Computed values

A surface Si atom (bonded to 3 Si, and to C of the adsorbate; 0.5 Å below the adsorbate-free surface's top heavy atom) beside intact adsorbed Cr(CO)6 on clean Si(100)-p(2×2) with buckled dimers (adsorbed at a surface density of 0.85 × 10¹⁴ per cm²) was studied in r2SCAN+rVV10, where its shortest Si–Si bond equals 2.33 Å, its largest bond length d(Si–Si) equals 2.34 Å and its Si–C(ads) bond length equals 1.96 Å.